{"formula": "monoclinic Ni2Pd2Pt4Fe2CoMn", "sg": "Pm", "xc": "r²SCAN", "cell volume per atom [Å³ per atom]": 13.7}
{"formula": "tetragonal ordered Hg0.8Zn0.2S", "sg": "I-4m2", "case": "(100) face, film 6.1 angstroms in thickness", "xc": "PBEsol", "E_vac − E_CBM [eV]": 4.61}